First-principles data

cesium hexafluorohafnate (P-3m1); r2SCAN; maximum phonon frequency at Γ with the non-analytical term correction: 581 cm^-1
B1 lithium chloride; r2SCAN; maximum phonon frequency at Γ with the non-analytical term correction: 401 cm^-1; Γ-point LO phonon wavenumber: 401 cm^-1; vs measured: zone-centre LO phonon = 398 cm⁻¹ (derived from TO frequency and measured dielectric constants, Lyddane-Sachs-Teller relation)
SrBi2Nb2O9 (Cmc21); r2SCAN+D4; maximum phonon frequency at Γ with the non-analytical term correction: 892 cm^-1
germanium-I; MS2 (remark: the same as without the splitting, since it has no polar mode); maximum phonon frequency at Γ with the non-analytical term correction: 297 cm^-1; vs measured: zone-centre LO phonon = 9.02 THz (diamond)
Ruddlesden-Popper Sr2TiO4 (I4/mmm); revPBE+D3; maximum phonon frequency at Γ with the non-analytical term correction: 721 cm^-1
ErPO4 (I41/amd); B3LYP; maximum phonon frequency at Γ with the non-analytical term correction: 1182 cm^-1
platinum diselenide (P-3m1); r2SCAN+rVV10 (remark: the same as without the splitting, since it is a metal in r²SCAN+rVV10); maximum phonon frequency at Γ with the non-analytical term correction: 228 cm^-1
scheelite-type barium tungstate; BLYP; maximum phonon frequency at Γ with the non-analytical term correction: 887 cm^-1
perovskite potassium copper fluoride (I4/mcm); HSEsol; maximum phonon frequency at Γ with the non-analytical term correction: 570 cm^-1
monoclinic lanthanum vanadate; PBE0; maximum phonon frequency at Γ with the non-analytical term correction: 969 cm^-1
scheelite-type SrMoO4 (I41/a); PBE0; maximum phonon frequency at Γ with the non-analytical term correction: 943 cm^-1
corundum-type chromia; PBEsol+U, on the crystal relaxed again in that, with a U of 2.8 eV on Cr; maximum phonon frequency at Γ with the non-analytical term correction: 710 cm^-1
Ti2InC MAX phase; r2SCAN, harmonic (remark: the same as without the splitting, since it is a metal in r²SCAN); maximum phonon frequency at Γ with the non-analytical term correction: 632 cm^-1
B1 calcium selenide; PBE; maximum phonon frequency at Γ with the non-analytical term correction: 253 cm^-1; Γ-point LO phonon wavenumber: 253 cm^-1; vs measured: zone-centre LO phonon = 220 cm⁻¹
β-Bi2Mo2O9; PBE+U; maximum phonon frequency at Γ with the non-analytical term correction: 901 cm^-1
inverse spinel nickel ferrite (Imma); PBE+U; maximum phonon frequency at Γ with the non-analytical term correction: 654 cm^-1